GGA-PBEsol run on triclinic Mg2CdZn2Se5 in P1, triclinic, neutral selenium vacancy (next to 4 Mg), 30-atom cell, from the pure elements finished: formation energy = 3.75 eV
SCAN+rVV10 run on rhombohedral Sc2InN in R-3m, rhombohedral, neutral scandium vacancy, 28-atom cell, from the pure elements (remark: doubtful: it includes the strain energy of another functional's geometry) finished: formation energy = 3.44 eV
GGA-PBEsol run on cubic MgCr2Te4 in Fd-3m, cubic, neutral chromium vacancy, 28-atom cell, from the pure elements finished: formation energy = 1.77 eV
SG4 run on trigonal SrCa3Zn8 in P3m1, trigonal, neutral hydrogen in an interstitial position, 36-atom cell, from the pure elements (remark: doubtful: it includes the strain energy of another functional's geometry) finished: formation energy = -0.05 eV
PET-OMAD-S (machine-learned potential) run on cubic BaRuIn3 in Pm-3m, cubic, neutral indium vacancy, 40-atom cell, from the pure elements finished: formation energy = 1.97 eV
GGA-PBEsol run on NbW2AlN4 in Pm, neutral N vacancy (site 1 of 4), 32-atom cell, from the pure elements finished: formation energy = 2.18 eV
r2SCAN meta-GGA run on tetragonal HfZrTa2Ge2 in I4mm, tetragonal, neutral zirconium on the tantalum site, 30-atom cell, from the pure elements finished: formation energy = 0.15 eV
GGA-PBEsol run on D022 NbAl3 in I4/mmm, tetragonal, neutral niobium on the aluminum site (site 2 of 2), 36-atom cell, Nb-rich finished: formation energy = 1.46 eV
GGA-PBEsol run on tetragonal YIr2Si2 in P4/nmm, tetragonal, neutral yttrium on the iridium site (5-fold site), 30-atom cell, from the pure elements finished: formation energy = 3.55 eV
HSE06 hybrid DFT run on orthorhombic La7Ir2Te2 in Imm2, orthorhombic, neutral lanthanum vacancy (site 1 of 4), 33-atom cell, from the pure elements (remark: doubtful: it includes the strain energy of another functional's geometry) finished: formation energy = 1.71 eV
r2SCAN+rVV10+SOC run on tetragonal ZrPt5Zn4 in P4/mmm, tetragonal, neutral native platinum interstitial, 40-atom cell, from the pure elements (remark: doubtful: it includes the strain energy of another functional's geometry) finished: formation energy = 4.01 eV
HSE06 hybrid DFT run on Ti3CN2 in P4/nmm, neutral N vacancy (site 2 of 2), 48-atom cell, from the pure elements (remark: doubtful: it includes the strain energy of another functional's geometry) finished: formation energy = 2.72 eV
r2SCAN meta-GGA run on tetragonal Y2Pd4GaSn3 in P-4m2, tetragonal, neutral palladium vacancy (site 3 of 3), 30-atom cell, from the pure elements finished: formation energy = 1.15 eV
DFT-LDA run on URuGa in P31m, neutral Ru vacancy (next to 3 Ga and 6 U), 27-atom cell, from the pure elements (remark: doubtful: it includes the strain energy of another functional's geometry) finished: formation energy = 0.52 eV
PET-OMat-S (machine-learned potential) run on orthorhombic LaScNi10 in Pmmm, orthorhombic, neutral nickel vacancy (site 5 of 5), 24-atom cell, from the pure elements finished: formation energy = 1.61 eV
rev-vdW-DF2 run on orthorhombic Hf2Zr4CN5 in Pmmm, orthorhombic, neutral carbon on the nitrogen site (site 2 of 3), 48-atom cell, from the pure elements (remark: doubtful: it includes the strain energy of another functional's geometry) finished: formation energy = 1.79 eV
r2SCAN+D3(BJ)-ATM run on NbMo3C2N2 in P-6m2, neutral Mo vacancy (next to 6 C), 32-atom cell, from the pure elements finished: formation energy = 6.18 eV
HSE06 hybrid DFT run on monoclinic Mg3HfNi8 in Cm, monoclinic, neutral nickel on the magnesium site (next to 3 Hf, 1 Mg and 12 Ni), 36-atom cell, from the pure elements (remark: doubtful: it includes the strain energy of another functional's geometry) finished: formation energy = 0.73 eV
GGA-PBEsol run on Ga2AlB2As5 in R3m, neutral Ga vacancy (site 1 of 2), 30-atom cell, from the pure elements finished: formation energy = 1.66 eV
PET-MAD-S 1.6 (machine-learned potential) run on Hf2PtSe3Te3, neutral tellurium vacancy (site 1 of 3) in a sheet, 27-atom cell, from the pure elements finished: formation energy = 1.27 eV
HSE06 hybrid DFT run on trigonal NiZn2Al6 in P31m, trigonal, neutral zinc vacancy, 27-atom cell, from the pure elements (remark: doubtful: it includes the strain energy of another functional's geometry) finished: formation energy = 1.03 eV
WC run on monoclinic Zr2Ti3NbN6 in Pm, monoclinic, neutral zirconium on the titanium site (site 2 of 3), 24-atom cell, from the pure elements (remark: doubtful: it includes the strain energy of another functional's geometry) finished: formation energy = 0.09 eV
r2SCAN meta-GGA run on MnCo2Ga4 in P4/mmm, neutral B interstitial, 28-atom cell, from the pure elements finished: formation energy = 1.92 eV
GGA-PBEsol run on tetragonal HfPd14Al in P4/mmm, tetragonal, neutral palladium vacancy (site 5 of 5), 32-atom cell, from the pure elements finished: formation energy = 1.64 eV